Computed values

Compound & Space group & Method & Result \\
\hline
RbZn$_4$P$_3$ & No. 123 & DFT-HSE06 & calculated band gap 0.95 eV \\
IrInSn & No. 216 & PBEsol with the coupling to phonons & Sommerfeld coefficient 5.93 mJ/(mol K²) \\
Tl$_5$O$_2$Cl & No. 6 & DFT-HSE06 & calculated minimum direct band gap 1.30 eV; density ρ 8.26 g/cm3; energy relative to competing phases 53 meV/atom \\
NaZnP & No. 129 & DFT-r2SCAN & optical permittivity ε$_{opt}$ 7.87; lowest optical phonon frequency 117 cm-1; highest Γ-point phonon frequency including LO–TO splitting 320 cm-1; in-phase vibration frequency of Na and its periodic replicas 155 cm-1 \\
SrMg$_3$Tl & No. 129 & DFT-PBEsol & ΔE$_f$ -0.21 eV/atom \\
NaLaHgI$_6$ & No. 143 & r²SCAN with spin-orbit coupling & r2SCAN spin splitting at the valence band maximum 8 meV; Rashba parameter at the VBM (r2SCAN) 0.06 eV Å; single-axis spin fraction at the valence band edge in r²SCAN 100 %; overall weight of one spin axis in the VB-edge spin texture with the r2SCAN meta-GGA 100 %; conduction-band-edge spin splitting calculated with r²SCAN 66 meV \\
Rh$_2$MnGa & No. 225 & DFT-r2SCAN & magnetic moment per atom 0.00 Bohr magnetons per atom \\
ScHf$_2$Sb & No. 82 & DFT-r2SCAN & rms group velocity of electrons at the Fermi energy 1.76 10⁵ m/s \\